First-principles data

Pd5Ag3 (Fmmm) was studied in DFT (r2SCAN), where its Pd–Pd nearest-neighbor distance equals 2.76 Å and its dNN(Pd–Ag) equals 2.77 Å.